| Compound | Symmetry | Functional | n-type DOS effective mass [m₀] | CB effective density of states at 300 K [per cm³] | CB1–CB2 separation within the CBM spin channel [eV] | Absolute energy difference between the majority- and minority-spin conduction band edges [eV] | Hole effective mass [m₀] | mdh* [m₀] |
|---|---|---|---|---|---|---|---|---|
| LiV4OF11 | P1, no. 1 | r2SCAN+U | 6.8 | 4.5e+20 | 0.25 | 1.37 | 6.3 | 7.5 |